Calculated properties

HSE06 gives Ni4In5Sn3 (P-43m) a ΔH_f of -0.23 eV/atom.
PBEsol gives Fe9Al2Zn (P-3m1) a ΔH_f of -0.10 eV/atom.